Calculated properties

NiMnB₂O₆ (No. 148)
functional: hybrid DFT (HSE06)
calculated lowest direct bandgap: 3.39 eV

Cr2H5 (C2/c)
functional: DFT (r2SCAN)
total magnetic moment per atom: 0.00 μB/atom

LaLiTe₂ (No. 166)
functional: DFT (r2SCAN)
total magnetic moment per atom: 0.00 μB/atom

nickel diphosphide (No. 62)
functional: DFT (r2SCAN)
total magnetic moment per atom: 0.00 μB/atom

Mn₄Ag₃O₈ (No. 10)
functional: r2SCAN+U
V/N: 12.6 A^3/atom

HgAuI3 (Cc), no spin
functional: r2SCAN+rVV10
V/N: 38.0 A^3/atom

Bi₂MnCa (No. 129)
functional: hybrid DFT (HSE06)
calculated Eg: 0.00 eV
experiment: band gap 0 eV (a metal, no gap)

Ru₇Sc₄Ge₆ (No. 229)
functional: DFT (r2SCAN)
ρ: 8.24 g/cm3
energy relative to the most stable decomposition products: 12 meV per atom
cohesion energy: 5.56 eV per atom
density of states at the Fermi level: 0.67 per eV per atom

mercury difluoride (No. 62)
functional: r2SCAN+rVV10
modulus of rigidity (G): 23 GPa
elastic modulus: 65 GPa

antiperovskite Ca3BiN (Pm-3m)
functional: hybrid DFT (HSE06)
calculated Eg: 1.03 eV

PICl6 (P1)
functional: PBE+D3
V/N: 32.6 A^3/atom

γ-magnesium orthogermanate
functional: DFT (r2SCAN)
total magnetic moment per atom: 0.00 μB/atom

Cu₂KO₃ (No. 65)
functional: DFT (r2SCAN)
total magnetic moment per atom: 0.00 μB/atom

Li2Si2O5 (C2/c)
functional: DFT (r2SCAN)
calculated Eg: 6.17 eV

MnHg₂Na₂S₄ (No. 86)
functional: DFT-PBE
calculated Eg: 1.61 eV

1T-zirconium(IV) selenide
functional: r2SCAN+rVV10
V/N: 25.6 A^3/atom